First-principles data

When In on Al's site in alpha-Al2O3 (space group R-3c) (net spin 1 μB at charge +1 and 0 μB at charge 0) is calculated with r²SCAN (remark: one charge would lose its carrier to a band; depends on the cell's size; from an extrapolated curve; such barriers missed their lab check, and real ones can be far lower), the classical barrier for hole capture at charge state 0 (configuration-coordinate diagram) is 0.17 eV and the Marcus hole-capture barrier, q = 0 is 0.17 eV.